{"compound": "orthorhombic Mn2Fe2PtNi3", "space_group": "Amm2, no. 38", "system": "+1% uniaxial strain along [100]", "method": "DFT (PBEsol)", "density of states within about 0.2 eV of the Fermi level [states/eV per atom]": 0.974, "spin polarisation near the Fermi level [%]": -24.15, "largest spin moment on one atom [μB]": 3.128, "energy relative to the unstrained cell [meV/atom]": 0.488, "uniaxial stress, positive in tension [GPa]": 2.044}